* the reaction C2H2* + O* → CHC* + OH* on Rh(111): harmonic transition-state theory on optB88-vdW//rev-vdW-DF2 (remark: the same calculation in rev-vdW-DF2 missed its lab check on barriers) 200 °C forward rate constant per site at unit coverages, log10(k/s⁻¹) -4.4, 300 °C forward rate constant per site at unit coverages, log10(k/s⁻¹) -1.2, 400 °C forward rate constant per site at unit coverages, log10(k/s⁻¹) 1.0, 300 °C reverse rate constant per site at unit coverages, log10(k/s⁻¹) 3.6
* transfer of one oxygen atom from adsorbed MoO(OH)Cl to the Mo/N-terminated β-Mo$_{2}$N(001) surface to leave adsorbed Mo(OH)Cl: harmonic transition-state theory on r²SCAN+rVV10//rev-vdW-DF2 (remark: the same calculation in rev-vdW-DF2 missed its lab check on barriers) log10(k$_{f}$/s⁻¹) at 200 °C -1.5, log10(k$_{f}$/s⁻¹) at 300 °C 0.9, log10(k$_{f}$/s⁻¹) at 400 °C 2.7, 300 °C reverse rate constant per site at unit coverages, log10(k/s⁻¹) 8.3
* reaction CH3CH* → CH3C* + H* on Si-terminated ZrSi2(021) (axes c < a < b): harmonic transition-state theory on rev-vdW-DF2 (remark: this method missed its lab check on barriers) log10(k$_{f}$/s⁻¹) at 200 °C 6.4, log10(k$_{f}$/s⁻¹) at 300 °C 7.6, log10(k$_{f}$/s⁻¹) at 400 °C 8.4, 300 °C reverse rate constant per site at unit coverages, log10(k/s⁻¹) 4.0
* the reaction Mo((CH3)3CN)* → Mo(CH3C(CH2)(CH3)N)* + H* on Si-terminated tetragonal MoSi2(112): harmonic transition-state theory on r²SCAN+rVV10//rev-vdW-DF2 (remark: the same calculation in rev-vdW-DF2 missed its lab check on barriers; the barrier may be too low, as DFT didn't follow the whole path) log10(k$_{f}$/s⁻¹) at 200 °C 1.9, log10(k$_{f}$/s⁻¹) at 300 °C 3.7, log10(k$_{f}$/s⁻¹) at 400 °C 5.0, 300 °C reverse rate constant per site at unit coverages, log10(k/s⁻¹) 3.2
* reaction Ru(C2H5)Cp(CO)2* → Ru(CH3CH)Cp(CO)2* + H* on Ru(0001): harmonic transition-state theory on rev-vdW-DF2 (remark: this method missed its lab check on barriers) log10(k$_{f}$/s⁻¹) at 200 °C 11.5, log10(k$_{f}$/s⁻¹) at 300 °C 11.8, log10(k$_{f}$/s⁻¹) at 400 °C 12.0, 300 °C reverse rate constant per site at unit coverages, log10(k/s⁻¹) 4.9, log10 of the reaction probability per incident gas molecule at 300 °C 0.0
* loss of one H atom from adsorbed CH$_{2}$CHCHCH$_{2}$O to the Ir(211) surface, leaving CH$_{2}$CHCHCHO* and H*: harmonic transition-state theory on RPBE//rev-vdW-DF2 log10(k$_{f}$/s⁻¹) at 200 °C 5.1, log10(k$_{f}$/s⁻¹) at 300 °C 6.4, log10(k$_{f}$/s⁻¹) at 400 °C 7.4, 300 °C reverse rate constant per site at unit coverages, log10(k/s⁻¹) -0.2
* the reaction Si(CH3)2(N(C(CH3)(NCH3))(CH3))* → Si(CH3)(N(C(CH3)(NCH3))(CH3))* + CH3* on Cu(111): harmonic transition-state theory on r²SCAN+rVV10//rev-vdW-DF2 (remark: the same calculation in rev-vdW-DF2 missed its lab check on barriers) log10(k$_{f}$/s⁻¹) at 200 °C -1.2, log10(k$_{f}$/s⁻¹) at 300 °C 1.2, log10(k$_{f}$/s⁻¹) at 400 °C 3.0, 300 °C reverse rate constant per site at unit coverages, log10(k/s⁻¹) 7.2
* decomposition of chemisorbed or physisorbed SiH$_{3}$ to surface-bound SiH$_{2}$ and H on Ni/Si-terminated NiSi(111): harmonic transition-state theory on r²SCAN+rVV10//rev-vdW-DF2 (remark: the same calculation in rev-vdW-DF2 missed its lab check on barriers) log10(k$_{f}$/s⁻¹) at 200 °C 9.4, log10(k$_{f}$/s⁻¹) at 300 °C 9.9, log10(k$_{f}$/s⁻¹) at 400 °C 10.3, 300 °C reverse rate constant per site at unit coverages, log10(k/s⁻¹) 5.9
* the reaction CH3N(C)CH2C* → CH3N(C)CHC* + H* on Ni(111): harmonic transition-state theory on RPBE//rev-vdW-DF2 log10(k$_{f}$/s⁻¹) at 200 °C 2.0, log10(k$_{f}$/s⁻¹) at 300 °C 3.9, log10(k$_{f}$/s⁻¹) at 400 °C 5.2, 300 °C reverse rate constant per site at unit coverages, log10(k/s⁻¹) 3.3
* the reaction CHCHCHC* → CHCHC* + CH* on Si-terminated HfSi(210) (axes b < c < a): harmonic transition-state theory on RPBE//rev-vdW-DF2 log10(k$_{f}$/s⁻¹) at 200 °C -1.6, log10(k$_{f}$/s⁻¹) at 300 °C 0.9, log10(k$_{f}$/s⁻¹) at 400 °C 2.8, 300 °C reverse rate constant per site at unit coverages, log10(k/s⁻¹) 3.0
* the reaction Al(CH3)Cl* → AlCl* + CH3* on Mo(111): harmonic transition-state theory on optB88-vdW//rev-vdW-DF2 (remark: the same calculation in rev-vdW-DF2 missed its lab check on barriers) log10(k$_{f}$/s⁻¹) at 200 °C 9.5, log10(k$_{f}$/s⁻¹) at 300 °C 10.3, log10(k$_{f}$/s⁻¹) at 400 °C 10.8, 300 °C reverse rate constant per site at unit coverages, log10(k/s⁻¹) 9.8
* *Al(CH$_{3}$)$_{2}$Cl$_{2}$ + *TaCl$_{4}$ → *Ta(CH$_{3}$)Cl$_{4}$ + *Al(CH$_{3}$)Cl$_{2}$ on Al-terminated Al$_{3}$Ta(110): harmonic transition-state theory on RPBE//rev-vdW-DF2 (remark: the program warned about an electronic state; the saddle is only one stage's, and another may be higher; DFT didn't follow the whole path; further bonds break past the saddle) 200 °C forward rate constant per site at unit coverages, log10(k/s⁻¹) -15.8, 300 °C forward rate constant per site at unit coverages, log10(k/s⁻¹) -11.1, 400 °C forward rate constant per site at unit coverages, log10(k/s⁻¹) -7.8
* the reaction Ti(CH3CH(CH3)O)4(NH3)* → Ti(CH3CH(CH3)O)3(NH3)* + CH3CH(CH3)O* on N/Ti-terminated TiN(100): harmonic transition-state theory on RPBE//rev-vdW-DF2 log10(k$_{f}$/s⁻¹) at 200 °C 3.3, log10(k$_{f}$/s⁻¹) at 300 °C 4.9, log10(k$_{f}$/s⁻¹) at 400 °C 6.1
* cleavage of adsorbed CH$_{3}$CH into adsorbed CH$_{2}$CH and one H adatom on the Si-terminated (021) face of TiSi$_{2}$ in the C49 structure (lattice constants ordered a < c < b): harmonic transition-state theory on RPBE//rev-vdW-DF2 log10(k$_{f}$/s⁻¹) at 200 °C 5.6, log10(k$_{f}$/s⁻¹) at 300 °C 6.8, log10(k$_{f}$/s⁻¹) at 400 °C 7.6, 300 °C reverse rate constant per site at unit coverages, log10(k/s⁻¹) 6.3
* the reaction MoO2Cl2* + SiCl3* → MoO2Cl* + SiCl4* on Si-terminated Mo3Si(110): harmonic transition-state theory on RPBE//rev-vdW-DF2 200 °C forward rate constant per site at unit coverages, log10(k/s⁻¹) 0.7, 300 °C forward rate constant per site at unit coverages, log10(k/s⁻¹) 2.8, 400 °C forward rate constant per site at unit coverages, log10(k/s⁻¹) 4.3, 300 °C reverse rate constant per site at unit coverages, log10(k/s⁻¹) 3.6
* breakdown of CH$_{3}$CCHCCH$_{3}$ already adsorbed on Al/Ni-terminated NiAl(110) into CH$_{3}$CCH* and CH$_{3}$C*: harmonic transition-state theory on optB88-vdW//rev-vdW-DF2 (remark: the same calculation in rev-vdW-DF2 missed its lab check on barriers) log10(k$_{f}$/s⁻¹) at 200 °C 3.8, log10(k$_{f}$/s⁻¹) at 300 °C 5.4, log10(k$_{f}$/s⁻¹) at 400 °C 6.5, 300 °C reverse rate constant per site at unit coverages, log10(k/s⁻¹) 2.5
* splitting of chemisorbed SiClI into adsorbed SiCl and an iodine adatom on Si-terminated CoSi$_{2}$(111): harmonic transition-state theory on r²SCAN+rVV10//rev-vdW-DF2 (remark: the same calculation in rev-vdW-DF2 missed its lab check on barriers; the saddle has no imaginary mode on a rigid slab) log10(k$_{f}$/s⁻¹) at 200 °C 10.3, log10(k$_{f}$/s⁻¹) at 300 °C 10.8, log10(k$_{f}$/s⁻¹) at 400 °C 11.1, 300 °C reverse rate constant per site at unit coverages, log10(k/s⁻¹) 5.0
* splitting of chemisorbed SiBrI$_{2}$ into adsorbed SiI$_{2}$ and a bromine adatom on Si-terminated NbSi$_{2}$(10-12): harmonic transition-state theory on rev-vdW-DF2 (remark: this method missed its lab check on barriers) log10(k$_{f}$/s⁻¹) at 200 °C 9.6, log10(k$_{f}$/s⁻¹) at 300 °C 10.1, log10(k$_{f}$/s⁻¹) at 400 °C 10.4
* the reaction star-C4* → CCC* + C* on Al-terminated Al3Ti(110), star-C4: three bare carbon atoms around a fourth: harmonic transition-state theory on r²SCAN+rVV10//rev-vdW-DF2 (remark: the same calculation in rev-vdW-DF2 missed its lab check on barriers) log10(k$_{f}$/s⁻¹) at 200 °C 4.9, log10(k$_{f}$/s⁻¹) at 300 °C 6.4, log10(k$_{f}$/s⁻¹) at 400 °C 7.5, 300 °C reverse rate constant per site at unit coverages, log10(k/s⁻¹) -5.2
* the reaction Ta(NH3)I4* → Ta(NH2)I4* + H* on N-terminated ε-TaN(10-11): harmonic transition-state theory on optB88-vdW//rev-vdW-DF2 (remark: the same calculation in rev-vdW-DF2 missed its lab check on barriers; only an estimate, as no saddle converged; further bonds break past the saddle) log10(k$_{f}$/s⁻¹) at 200 °C 5.8, log10(k$_{f}$/s⁻¹) at 300 °C 7.0, log10(k$_{f}$/s⁻¹) at 400 °C 7.9, 300 °C reverse rate constant per site at unit coverages, log10(k/s⁻¹) -5.1
* splitting of chemisorbed CH$_{3}$OH into adsorbed CH$_{2}$OH and a hydrogen adatom on Si-terminated NiSi$_{2}$(111): harmonic transition-state theory on RPBE//rev-vdW-DF2 log10(k$_{f}$/s⁻¹) at 200 °C -3.9, log10(k$_{f}$/s⁻¹) at 300 °C -1.1, log10(k$_{f}$/s⁻¹) at 400 °C 1.0, 300 °C reverse rate constant per site at unit coverages, log10(k/s⁻¹) -2.9, log10 of the reaction probability per incident gas molecule at 300 °C -17.8
* H abstraction from adsorbed cyclo[C(CHCH$_{3}$)CHCHCHCH] giving adsorbed cyclo[C(CHCH$_{2}$)CHCHCHCH] and adsorbed H on Ni-terminated δ-Ni$_{2}$Si(100) (b < a < c setting): harmonic transition-state theory on r²SCAN+rVV10//rev-vdW-DF2 (remark: the same calculation in rev-vdW-DF2 missed its lab check on barriers) log10(k$_{f}$/s⁻¹) at 200 °C 6.4, log10(k$_{f}$/s⁻¹) at 300 °C 7.5, log10(k$_{f}$/s⁻¹) at 400 °C 8.3, 300 °C reverse rate constant per site at unit coverages, log10(k/s⁻¹) 8.0, log10 of the reaction probability per incident gas molecule at 300 °C 0.0
* dissociation of adsorbed CH$_{3}$F into CH$_{3}$* and F* on Al-terminated θ-CuAl$_{2}$(001): harmonic transition-state theory on optB88-vdW//rev-vdW-DF2 (remark: the same calculation in rev-vdW-DF2 missed its lab check on barriers; a structure isn't fully relaxed) log10(k$_{f}$/s⁻¹) at 200 °C 10.0, log10(k$_{f}$/s⁻¹) at 300 °C 10.5, log10(k$_{f}$/s⁻¹) at 400 °C 10.8, 300 °C reverse rate constant per site at unit coverages, log10(k/s⁻¹) -12.2, log10 of the reaction probability per incident gas molecule at 300 °C -1.7
* cleavage of CHOH* into CH* and OH* on MnP-type RhSi(011) terminated by Si (axis convention b < a < c): harmonic transition-state theory on rev-vdW-DF2 (remark: this method missed its lab check on barriers) log10(k$_{f}$/s⁻¹) at 200 °C 7.7, log10(k$_{f}$/s⁻¹) at 300 °C 8.5, log10(k$_{f}$/s⁻¹) at 400 °C 9.1, 300 °C reverse rate constant per site at unit coverages, log10(k/s⁻¹) 0.7